Calculated properties

formula; symmetry; system; functional; result
Hf2SeTe5Zr; P3m1, No. 156; under 4 GPa pressure; HISS+SOC; electronic DOS in a window of about ±0.2 eV centered on the Fermi energy 0.159 states/eV per atom
Al4N3P; P3m1, No. 156; under 6 GPa pressure; HSE06 hybrid DFT; electronic DOS in a window of about ±0.2 eV centered on the Fermi energy 0.017 states/eV per atom
Li3Te; Pm-3m, No. 221; -; DFT (PBEsol); "electronic DOS in a window of about ±0.2 eV centered on the Fermi energy 0.162 states/eV per atom; direction-averaged ω_p 3.800 eV; direction-averaged ρλ 26.70 10⁻¹⁶ Ω m²"
Ag3ScSr2; P4/mmm, No. 123; -; WC; electronic DOS in a window of about ±0.2 eV centered on the Fermi energy 0.786 states/eV per atom
RhSbV; F-43m, No. 216; -; r2SCAN meta-GGA; "electronic DOS in a window of about ±0.2 eV centered on the Fermi energy 0.689 states/eV per atom; mean Fermi speed 1.849 10⁵ m/s; spin polarisation near the Fermi level 99.30 %; largest on-site spin moment 1.263 Bohr magnetons"
ZrZnIn2; P4/mmm; -; r2SCAN meta-GGA; "electronic DOS in a window of about ±0.2 eV centered on the Fermi energy 0.240 states/eV per atom; mean Fermi speed 8.903 10⁵ m/s"
AuCuPd2; P4/mmm, No. 123; -; r2SCAN+D3(BJ); "electronic DOS in a window of about ±0.2 eV centered on the Fermi energy 0.585 states/eV per atom; mean Fermi speed 5.038 10⁵ m/s"
MgZr2Ti; P4/mmm; -; WC; electronic DOS in a window of about ±0.2 eV centered on the Fermi energy 0.946 states/eV per atom
HfMgPtZn; F-43m, No. 216; under 5 GPa pressure; r2SCAN meta-GGA; "electronic DOS in a window of about ±0.2 eV centered on the Fermi energy 0.408 states/eV per atom; mean Fermi speed 4.473 10⁵ m/s"
Na2NiO2Se2Sr2; I4/mmm, No. 139; -; DFT (PBEsol); "electronic DOS in a window of about ±0.2 eV centered on the Fermi energy 0.391 states/eV per atom; spin polarisation near the Fermi level -66.29 %; polycrystalline shear modulus in the Voigt-Reuss-Hill approximation 33.68 GPa; E_Hill 85.73 GPa; elastic stiffness c11 108.5 GPa; elastic stiffness c12 61.93 GPa"
AlBa2Co; R3m, No. 160; same cell size and shape as Ba2CoGa; BEEF-vdW; "electronic DOS in a window of about ±0.2 eV centered on the Fermi energy 1.207 states/eV per atom; mean Fermi speed 2.080 10⁵ m/s"
PtRhAl2; Fm-3m; -; MS2; "electronic DOS in a window of about ±0.2 eV centered on the Fermi energy 0.651 states/eV per atom; mean Fermi speed 4.717 10⁵ m/s"